Crystal, Space group, System, Method, Remark, Result
an isolated pair of neutral Ge and Cd atoms, -, "lowest electronic state found, the interaction energy over the bare nuclei's repulsion", scalar-relativistic r2SCAN, not checked against measurements, interatomic screening function at 0.3 Å separation 0.128; interatomic screening function at 0.4 Å separation 0.0805; interatomic screening function at 0.45 Å separation 0.0647; interatomic screening function at 0.5 Å separation 0.0511; interatomic screening function at 0.6 Å separation 0.0331; interatomic screening function at 0.7 Å separation 0.0228
amorphous Ga-Zn-O with Ga:Zn = 1:1, -, "O atom (bonded to 2 Ga and 1 Zn; 3.29 Å from the defect) at interstitial H (charge -1; as H on metal; nearest metals Zn at 1.7 Å, Zn at 1.9 Å, Zn at 2.3 Å, Zn at 2.8 Å and Zn at 3.0 Å)", HSE06 on r2SCAN geometries, such values missed their lab check; a learned potential made the glass; usually not the lowest form at this charge; includes a lasting rearrangement of the glass, oxygen-17 quadrupolar coupling C_Q 4.38 MHz
monoclinic HfO2, P21/c, Rh on Hf's site, DD-RSH-CAM, -, "zero-phonon line (ZPL) for electron capture at q = 0 4.52 eV; dFC (electron capture, initial charge state 0) 0.89 eV; avg. phonon energy (e⁻ capture at q = 0) 74 meV; lower bound on the HR factor for electron capture at charge 0 12.0; classical energy barrier to non-radiative electron capture by the defect in charge state 0 3.69 eV; PL peak position for radiative electron capture by the 0 charge state 3.63 eV"
the second transition state in the aqueous cleavage of the Si-O bond of Si(CH3)3-OSiH3 (a cluster model of a low-k organosilicate) by NH2O⁻, -, "3 further explicit waters, etchant at 1 mol/L, associative path; at this point: Si-O breaks", B3LYP-D4/C-PCM, -, Si–O distance to the leaving group 2.332 Å; magnitude of the imaginary wavenumber 89 1/cm